Computed values

Compound & Symmetry & Method & Theoretical band gap [eV] \\
\hline
Au$_2$Ti$_4$C$_2$N & P$\bar{3}$m1, no. 164 & r2SCAN meta-GGA & 0.00 \\